DFT results

Mg<sub>2</sub>Rh<sub>5</sub>GaB<sub>2</sub> (P4/mbm)
functional: r²SCAN
bare plasma frequency ω<sub>pl</sub>: 4.11 eV
v<sub>F</sub>,rms: 5.61 ×10⁵ m/s
ρλ: 17.1 ×10⁻¹⁶ Ω m²
plasma frequency along the direction where it is lowest: 3.30 eV
ω<sub>p</sub>,max: 5.36 eV
resistivity scaling figure of merit ρλ for the best axis: 10.0 ×10⁻¹⁶ Ω m²

Ag<sub>4</sub>Au<sub>4</sub>In (I4/mmm)
functional: r²SCAN
V<sub>zz</sub> at the Ag nucleus: -2.38 ×10²¹ V/m²
η of the EFG at Ag: 0.77
V<sub>zz</sub> at the In nucleus: 3.45 ×10²¹ V/m²
η of the EFG at In: 0.00
In quadrupolar coupling magnitude: 64.5 MHz
highest NQR transition frequency for In: 10.7 MHz

C<sub>12</sub>H<sub>11</sub>N<sub>3</sub>O<sub>4</sub> (P2<sub>1</sub>)
functional: r²SCAN + spin-orbit coupling
valence-band spin splitting Δ<sub>v</sub>: 0.00 meV
spin splitting of the conduction band: 0.00 meV

Cu3Sn (I4/mmm), 119Sn Mössbauer spectrum
functional: r²SCAN
Sn isomer shift δ (vs. CaSnO<sub>3</sub> or SnO<sub>2</sub>): 1.50 mm/s

FePdPt<sub>2</sub> (P4/mmm)
functional: r²SCAN
unscreened plasma energy of the conduction electrons: 7.03 eV
lowest bare plasma energy over all polarisations: 4.80 eV
−ε<sub>1</sub>/ε<sub>2</sub> at 633 nm: 0.63
solar-weighted absorptance of an optically thick sample: 28 %
luminous transmittance of a 10 nm thick film: 17 %
spectral width of the hyperbolic regime: 0.00 eV

RbMgAlCl<sub>6</sub> (P-31c)
functional: r²SCAN+rVV10
V<sub>zz</sub> at the Rb nucleus: -4.00 ×10²¹ V/m²
η of the EFG at Rb: 0.00
Rb quadrupolar coupling magnitude: 12.9 MHz
highest NQR transition frequency for Rb: 6.45 MHz
V<sub>zz</sub> at the Mg nucleus: 0.23 ×10²¹ V/m²
η of the EFG at Mg: 0.00

Sc<sub>6</sub>FeS<sub>2</sub> (P-62m)
functional: r²SCAN
density of electronic states at ε<sub>F</sub>: 0.84 per eV per atom

La3Y2In3 (Immm)
functional: r²SCAN
average Bader volume of La: 27.6 Å^3
average Bader volume of Y: 26.8 Å^3
average Bader volume of In: 38.2 Å^3

Ba6Al5N (R-3c)
functional: r²SCAN
ρλ figure of merit along the worst transport axis: 133 ×10⁻¹⁶ Ω m²

AgPtSe<sub>4</sub> (Imma)
functional: r²SCAN+rVV10
mean atoms-in-molecules (AIM) charge on Ag: 0.29 e
mean atoms-in-molecules (AIM) charge on Pt: 0.19 e
mean atoms-in-molecules (AIM) charge on Se: -0.12 e

LaMgSn (Pnma)
functional: r²SCAN
magnetic moment: 0.3 μB per atom

TaCu<sub>3</sub>Po<sub>4</sub> (P-43m)
functional: r²SCAN+rVV10
heat of formation: 0.0 eV/atom

Rb4AgBr3 (Cmmm)
functional: HSE06
calculated VBM–CBM gap: 2.5 eV

TiCoSi (P-62m)
functional: r²SCAN
B<sub>0</sub>: 182 GPa

K<sub>3</sub>TbY<sub>2</sub>S<sub>6</sub> (C2/m)
functional: r²SCAN+rVV10
V<sub>zz</sub> at the Y nucleus: 1.89 ×10²¹ V/m²
η of the EFG at Y: 0.00

BaPd<sub>3</sub>Zn<sub>9</sub> (C2/m)
functional: r²SCAN
average volume per atom: 17 Å³ per atom

CaLa<sub>2</sub>Zn<sub>4</sub>Si<sub>4</sub> (Immm)
functional: HSE06
calculated VBM–CBM gap: 0.0 eV

La<sub>3</sub>ScO<sub>6</sub> (R-3)
functional: r²SCAN
DOS effective mass m<sub>d</sub>* of the conduction band: 0.80 m_0
effective density of states at the conduction band edge at 300 K: 1.8e+19 cm⁻³
energy separation between the two lowest conduction bands: 0.10 eV
hole eff. mass: 5.8 m_0
valence band DOS mass: 12 m_0
N<sub>v</sub> at 300 K: 1e+21 cm⁻³

C<sub>14</sub>H<sub>10</sub>ClNO<sub>2</sub> (Cc)
functional: r²SCAN+rVV10
calculated minimum vertical gap between the valence and conduction bands: 3.04 eV

Sc<sub>5</sub>Ge<sub>2</sub>Te<sub>2</sub> (Cmce)
functional: r²SCAN
density of electronic states at ε<sub>F</sub>: 0.68 per eV per atom

V(BF<sub>4</sub>)<sub>2</sub> (C2/c)
functional: r²SCAN+U
CBM effective mass: 8.50 m_0

ordered Ba<sub>0.8</sub>Sr<sub>0.2</sub>O (I4/m)
functional: r²SCAN
conduction-band effective mass parallel to the ab plane: 0.51 m_0
electron effective mass m<sub>e</sub>* along the c direction: 0.57 m_0

ReTe2 (P-1)
functional: r²SCAN+rVV10
Pugh ratio (K/G): 1.67
longitudinal elastic wave velocity (v<sub>l</sub>): 2.89 km/s
shear wave velocity: 1.67 km/s
average acoustic velocity: 1.85 km/s
T<sub>D</sub>: 186 K
minimum phonon thermal conductivity: 0.40 W/(m K)

ordered MgSn<sub>0.5</sub>Ge<sub>0.5</sub>P<sub>2</sub> (I-4)
functional: r²SCAN
DOS effective mass m<sub>d</sub>* of the conduction band: 1.5 m_0
effective density of states at the conduction band edge at 300 K: 4.8e+19 cm⁻³
energy separation between the two lowest conduction bands: 0.06 eV
hole eff. mass: 0.62 m_0
valence band DOS mass: 0.73 m_0
N<sub>v</sub> at 300 K: 1.6e+19 cm⁻³

LiPO<sub>3</sub> (P2<sub>1</sub>/c)
functional: r²SCAN
n(P 3p) per atom summed over filled states: 1.1
occupied P 3p band center relative to the valence band maximum: -5.38 eV
n(O 2p) per atom summed over filled states: 5.1
occupied O 2p band center relative to the valence band maximum: -2.60 eV

RbUGeO<sub>5</sub> (C2/c)
functional: r²SCAN+U
closest Ge–O contact distance: 1.77 Å
closest U–O contact distance: 2.09 Å
closest Rb–O contact distance: 2.70 Å

HfGa<sub>2</sub>Al<sub>6</sub> (C2/m)
functional: r²SCAN
heat of formation: -0.1 eV/atom

TiPd<sub>2</sub>Zn<sub>3</sub> (P4mm)
functional: r²SCAN
remark: elastically unstable
mass per unit volume: 8.71 g cm⁻³

V3MoFe2 (P4/mmm)
functional: r²SCAN
wavelength of the dip in reflectivity: 400 nm
reflectance at the local minimum of the reflection spectrum: 54 %

Ti<sub>2</sub>Ta<sub>2</sub>NbC<sub>5</sub> (R3m)
functional: r²SCAN
Re ε<sub>r</sub> at 633 nm wavelength: 1.4
absorptive part ε<sub>2</sub> of the complex permittivity for 633 nm light: 9.4

ordered Hf<sub>0.5</sub>Zr<sub>0.5</sub>PtCuIn (P-4m2)
functional: r²SCAN
unscreened plasma energy of the conduction electrons: 3.32 eV
lowest bare plasma energy over all polarisations: 3.26 eV
position of the lowest plasmon resonance: 13.36 eV
solar-weighted absorptance of an optically thick sample: 49 %
luminous transmittance of a 10 nm thick film: 31 %
spectral width of the hyperbolic regime: 0.00 eV

Na3H2At (I4/mmm)
functional: r²SCAN
average Bader volume of Na: 10.3 Å^3
average Bader volume of H: 18.4 Å^3
average Bader volume of At: 58.9 Å^3